First-principles data

low-density amorphous InGaZnO₄ (5.53 g/cm³), In atom (neighbours O at 2.08, 2.12, 2.13, 2.15 and 2.25 Å; nearest metal Zn at 2.95 Å; 6.61 Å from the defect) at an O vacancy holding one H (charge 0; as H on metal; the missing O was bonded to 1 In, 1 Ga and 1 Zn; nearest metals Zn at 1.8 Å, In at 2.4 Å, Ga at 2.8 Å, In at 3.2 Å and Zn at 3.4 Å) by r²SCAN (remark: a learned potential made the glass; it may ionize in a larger cell; this form is never the stable one in HSE06) -> integrated s spin density within the atom's PAW sphere 0.002 electrons, p-electron spin moment of the atom within its PAW sphere 0.000 electrons, d-orbital spin population in the atom's PAW sphere 0.000 electrons